Calculated properties

With PBE, we obtain for tetragonal Cu2CdZnF8 [I422] (remark: doubtful: the cell and its end members may not have kept one structure) an energy of mixing from CdCuF4 and ZnCuF4 in the I4/mcm structure of 4.992 meV/atom.